Calculations on SiCl4 adsorbed on amorphous SiO$_2$ with 4.1×10¹⁴ OH/cm² (1.45 nm² surface unit cell, gas-phase pressure of 10 Pa) with transition-state theory on r²SCAN+rVV10 (remark: not checked against measurements; one patch of a glass that a learned potential made; the reference surface relaxed to a lower form; the slab has a lower form) yield a log10 of the equilibrium fractional coverage by the intact molecule, ignoring reactions (250 °C) of -6.9.